ordered Cu2ZnGeSe0.5S1.5Te2 (Cm, no. 8); DFT (r2SCAN); average distance from Ge to its 4 nearest neighbors: 2.472 angstrom
Sc3Sn4Si (P-6); DFT (r2SCAN) (remark: doubtful: the cell and its end members may not have kept one structure); energy relative to the composition-weighted average of Sc3Si5 and Sc3Sn5 in their P-62m forms: 15.15 meV per atom
PtNi (001) (I41/amd, no. 141), 5.7-Å-thick slab; PBEsol+DMFT; maximum PM-phase persistent d-shell moment: 0.467 Bohr magnetons; instantaneous d-shell moment (maximum over sites): 1.074 Bohr magnetons; quasiparticle mass renormalization: 1.864
Sc3Ru2Al (P4/mmm), (110) surface, 4.6 Å film; DFT (r2SCAN); work function Φ: 4.03 eV
MoV2O6 (P42/mnm, no. 136); PBEsol+U; DOS within ~0.4 eV of E_F: 0.608 states/eV per atom
Ba3Ga3Si2NbO14 (P321), Al substituting for Si, 1 in 4; DFT (r2SCAN); total magnetic moment per cell: 1 Bohr magnetons; largest atomic spin magnetic moment: 0.346 Bohr magnetons
W3Ti (R-3m, no. 166); DFT-PBEsol; DOS within ~0.2 eV of E_F: 0.871 states/eV per atom; average Fermi velocity: 4.806 10⁵ m/s
Rb2CrH5 (P4/mmm), Ni substituting for Cr, 1 in 4; r2SCAN+rVV10 (remark: not the ground state); total magnetic moment per cell: 10 Bohr magnetons; largest atomic spin magnetic moment: 2.498 Bohr magnetons
HfTiNbMn3 (I4/mmm); revTPSS (remark: doubtful: it includes the strain energy of another functional's geometry); energy relative to the composition-weighted average of Ti2NbMn3 and Hf2NbMn3 in their P4/mmm forms: 23.78 meV per atom
strontium hydride iodide (SrHI) (P4/nmm, no. 129), free-standing 2D crystal, 1 monolayer; HSE06+D3; calculated smallest direct gap: 5.127 eV
Ag4ZnIn2 (C2/m), (100) surface, 11.9 Å film; DFT (LDA) (remark: doubtful); DOS within ~0.2 eV of E_F: 0.427 states/eV per atom
In2Ga2AlAs5 (I-4m2), (100) surface, 6.2 Å film; HSE12s+SOC; calculated bandgap: 0.69 eV
PdGeSe4 (P2/m, no. 10); r2SCAN+D3(BJ); DOS within ~0.2 eV of E_F: 0.125 states/eV per atom
sodium hexafluorostannate(IV) (Na2SnF6) (P-31m, no. 162), Cl_F center, sublattice concentration 1/36; hybrid DFT (HSE06); energy of substitution: 2.53 eV
AlNiRuNb (110) (F-43m, no. 216), 4.3-Å-thick slab; DFT-PBEsol; work function Φ: 4.41 eV
Y2ScRh3, (010) film, about 14 Å thick ({110} on the underlying cubic axes); HISS+SOC; work function Φ: 3.39 eV
Sc6IrO12 (R-3); DFT (r2SCAN); largest atomic spin magnetic moment: 1.368 Bohr magnetons
ordered In0.375Ga0.125Al0.5N (Pm, no. 6), V_Al (q = 0) center (site 3 of 4), calculated in a cell of 32 atoms; MS-PBEl; total magnetic moment per cell: 3 Bohr magnetons; largest atomic spin magnetic moment: 0.537 Bohr magnetons
Ga2Ni8Sb (001) (C2/m, no. 12), 16.4-Å-thick slab; DFT (r2SCAN); DOS within ~0.2 eV of E_F: 0.856 states/eV per atom
ordered Hf2.5Zr0.5GaO (Amm2, no. 38); hybrid DFT (HSE06); calculated bandgap: 0.00 eV
Au3PdZr2 (P4mm, no. 99), B_i (q = 0) center, calculated in a cell of 24 atoms; r2SCAN+SOC; DOS within ~0.4 eV of E_F: 0.401 states/eV per atom
AlNaSi (P4/nmm, no. 129), Zn_Si center, sublattice concentration 1/8; DFT (r2SCAN); a-axis lattice constant: 4.112 angstrom; cell parameter along the c axis: 7.319 angstrom; average distance from the dopant site to its 4 nearest neighbors: 2.551 angstrom; volume change per atom: 0.498 %
TiNbCo6 (P-6m2); DFT-PBEsol; DOS within ~0.4 eV of E_F: 1.359 states/eV per atom
SrPtIn (Pnma), (010) surface, 9.1 Å film; TM; DOS within ~0.2 eV of E_F: 0.602 states/eV per atom
LiTiP2O7 (P21); DFT (r2SCAN); largest atomic spin magnetic moment: 0.767 Bohr magnetons
Cs3H2F (I4/mmm, no. 139); HLE17; calculated bandgap: 4.20 eV
HfYB4 (P-3m1, no. 164), Ti_Hf center, sublattice concentration 1/9; DFT (r2SCAN); energy of substitution: 0.25 eV
LaSrAs2O8 (I-4, no. 82), Sn_As center (site 1 of 2), sublattice concentration 1/4; SCAN; DOS within ~0.4 eV of E_F: 0.842 states/eV per atom
CaLa2CSn (P4/mmm, no. 123), La_i (q = 0) center, vs. pure elements, 30 atoms/cell; PET-OMAD-S (machine-learned potential); energy of formation: 1.91 eV
NiVBaP2 (100) (I-4m2, no. 119), 5.8-Å-thick slab; PBEsol+DMFT; maximum PM-phase persistent d-shell moment: 2.028 Bohr magnetons; instantaneous d-shell moment (maximum over sites): 2.583 Bohr magnetons
Al2Mn2YC (P4/mmm, no. 123), Ge_C center, sublattice concentration 1/4; hybrid DFT (HSE06); energy of substitution: -2.45 eV
Ni2Y5Te (Fmmm, no. 69), Br_Te center, sublattice concentration 1/4; DFT-PBEsol; a-axis lattice constant: 10.74 angstrom; lattice parameter b: 10.74 angstrom; cell parameter along the c axis: 13.05 angstrom; average distance from the dopant site to its 10 nearest neighbors: 3.263 angstrom; volume change per atom: -0.091 %